Within LDA, P21/c monoclinic Hf$_{0.5}$Zr$_{0.5}$O$_2$ with 12.5% Gd and 6.25% Ti cation-site substitution and 3.12% compensating O-site vacancies (stress-free, one quasi-random Hf13Zr13Gd4Ti2O62 cell) (remark: not checked against measurements) is found to have a shortest edge of the pseudocubic cell of 5.114 Å, a middle edge of the pseudocubic cell of 5.187 Å and a longest edge of the pseudocubic cell of 5.220 Å. Within LAK on r²SCAN geometries, an O atom (neighbours Zn at 1.91 Å (which has 3 O), Zn at 1.93 Å (4 O), Zn at 2.07 Å (4 O), In at 2.24 Å (5 O); 2.7 Å from the defect) at an O vacancy (charge +1; the missing O was bonded to 2 In, 1 Ga and 1 Zn; nearest metals Ga at 1.9 Å, Zn at 2.0 Å, In at 2.2 Å, In at 2.3 Å and Ga at 3.7 Å) in InGaZnO$_4$ (amorphous, quench rate = 270 K/ps) (remark: not checked against measurements; a learned potential made the glass; it may ionize in a larger cell; this form is never the stable one in HSE06) is found to have an isotropic ¹⁷O hyperfine coupling of -68.0 MHz, a principal ¹⁷O hyperfine value (smallest in size) of -63.2 MHz, a principal ¹⁷O hyperfine value (middle in size) of -63.3 MHz and a principal ¹⁷O hyperfine value (largest in size) of -77.4 MHz. Within r²SCAN, a niobium substitutional on germanium (Nb$_\text{Ge}$) in GeSi$_3$ (P$\bar{4}$m2) (an ordered alloy) (remark: the spin is unsure) is found to have a unpaired electrons (charge +1) of 0.0, a unpaired electrons (charge 0) of 1, a unpaired electrons (charge -1) of 2, a local moment on the Nb atom (charge 0, in its PAW sphere) of 0.67 μB and a local moment on the Nb atom (charge -1, in its PAW sphere) of 1.11 μB. A surface Mo atom (bonded to O and 10 Mo, and to S of the adsorbate; 1.1 Å below the adsorbate-free surface's top heavy atom) beside reacted HexSH (split into C6H13S (on Mo) and H (on Mo)) on Mo(110)-(2×1) with 0.5 ML of O in threefold hollow sites (coverage 0.89 per nm²) was studied in PBEsol ΔSCF on r²SCAN+rVV10 geometries (remark: its lab check passed, but had no case like this; other products may be lower), where its core-level Mo 3d5/2 binding energy (from the Fermi level, calibrated to one measured line) equals 228.06 eV and its core-level Mo 3d5/2 binding-energy shift (relative to the substrate's own line) equals 0.16 eV. Within r²SCAN+rVV10, m-phase HfO$_2$ with P21/c symmetry (clamped to the polar phase's (011) plane at -2% biaxial strain, in its own lowest orientation) (remark: not checked against measurements) is found to have a mean static permittivity (at fixed strain) of 19.4, a static permittivity normal to the film (at fixed strain, with its long axis at about 45° to the film's normal, its twofold axis in the film's plane and the normal within its acute angle) of 16.9, a mean optical permittivity of 4.56, a lowest principal static permittivity (at fixed strain) of 14.9, a middle principal static permittivity (at fixed strain) of 19.7 and a highest principal static permittivity (at fixed strain) of 23.6. The reaction O-H* + Ru(dmpd)2 → O-Ru(dmpd)* + Hdmpd (Ru(dmpd)2 = bis(2,4-dimethylpentadienyl)ruthenium) at a full inhibitor layer of acetic acid (bound by AcOH + OH* → C2H3O2* + H2O; 3.4 per nm²), less one molecule per cell, on amorphous SiO$_2$ with 4.1 OH per 100 Å² of surface (1.45 nm² cell) was studied in r²SCAN+rVV10 (remark: not checked against measurements; one patch of a glass that a learned potential made; the separated products may be too high; the slab has a lower form), where its reaction energy (from the separated reactants to the separated products) equals 0.67 eV. Within RPBE on rescaled r²SCAN geometries, a free-standing 1.09 nm diameter [100] nanowire of NiSi (Pnma) (40 atoms per repeat, as Ni20Si20) (remark: not checked against measurements; partly reconstructed from the ideal cut) is found to have an excess energy over the bulk crystal (0 K) of 0.437 eV/atom and an excess energy per nominal surface area (0 K) of 1.55 J/m². CF$_2$C(O)CHC(CF$_2$)O(a) → CF$_2$C(O)CHC(CF)O(a) + F(a) on the Cu(111) facet was studied in RPBE//rev-vdW-DF2 (remark: not checked against measurements), where its reaction energy (each species adsorbed separately) equals 0.31 eV.